{"formula": "(110)-oriented TiSnSe4 surface", "sg": "Imma", "case": "5.2 Å film", "xc": "PBE", "ionization potential [eV]": 5.56}
{"formula": "(010)-oriented IrPtSi2 surface", "sg": "P21/m", "case": "5.3 Å film", "xc": "PBE", "work function [eV]": 4.91}
{"formula": "TiHfNbC3", "sg": "P3m1", "xc": "PBE", "lattice constant a [Å]": 3.180, "lattice constant c [Å]": 7.764}
{"formula": "ScInN2", "sg": "C2/m", "xc": "LDA", "static permittivity": 44.4}